Compound & Symmetry & Case & Method & Remark & Result & experimental value \\
\hline
SnCSi₂O₈ & Immm, No. 71 & - & PBE+U & - & harmonic mean of the directional hole effective masses 1.711 m0 & - \\
IrRhCo₂ & P3m1, No. 156 & - & SevenNet-l3i5 (machine-learned potential) & without LO-TO splitting & top zone-centre optical mode 296 cm^-1 & - \\
wurtzite zinc oxide & - & - & B3LYP & - & calculated band-gap energy 2.89 eV & band gap 3.3 eV (hexagonal) \\
SnS & - & sheet, +3% biaxial strain in its plane & HSE06@PBE & - & calculated band-gap energy 1.90 eV & - \\
Mg2InSbO2 & I4/mmm & at 4 GPa & DFT-r2SCAN & - & lattice constant a 3.982 Å; lattice parameter c 11.85 Å; mass per unit volume 5.607 g/cc; nearest-neighbor distance averaged over all atoms 2.248 Å; average of the 2 shortest interatomic distances from the In site 2.487 Å & - \\
MnZnO2 & P3m1 & - & DFT-PBEsol & not the ground state & electronic density of states near the Fermi level (within about 0.2 eV) 0.106 states/eV per atom; degree of spin polarisation around E_F 78.52 %; highest spin moment of any atom 4.355 μB & - \\
KMoS2 & P-1 & -2% uniaxial strain along [100] & HSE03 & - & calculated band-gap energy 1.34 eV & - \\
MgHgZn2O4 & P3m1 & +6.75% shear strain between [0001] and [1-100] & PET-OMAD-S (machine-learned potential) & - & minimum optical phonon frequency ω_min at the Γ point (imaginary modes negative) 33.51 cm^-1 & - \\
Mg₂CdZn₃O₆ & Cm, No. 8 & -0.75% [001] uniaxial strain & DFT-r2SCAN & without LO-TO splitting & top zone-centre optical mode 594 cm^-1 & - \\
ordered Ba₀.₅Sr₀.₅Zr₀.₅Ti₀.₅O₃ & Pmm2, No. 25 & +1.5% [001] uniaxial strain & DFT-PBE & - & maximum distance from Ba to its first-shell neighbors 3.074 Å; mean transverse strain ε_trans -0.309 % & - \\
Cs4AlVP4 & I222 & - & DFT-PBE & doubtful: the gap is so narrow that the bands may be crossed or inverted & calculated band-gap energy 0.11 eV & - \\
ordered W₀.₅Mo₀.₅O₃ & P42₁2, No. 90 & - & HSE06@PBE & - & calculated band-gap energy 2.11 eV & - \\